Calculated properties

Task: estimate the rev-vdW-DF2 result for an ordered monolayer of the thiol C11H25NS (R-SH → RS* + ½ H2, R = 11-aminoundecyl) on bare Ni(111) substrate (molecular coverage 5.5 nm⁻², 2 per periodic cell) (remark: not checked against measurements; uncertain by about 0.2 μB).
Answer: change in the ferromagnetic slab's spin moment on coating -0.3 μB per molecule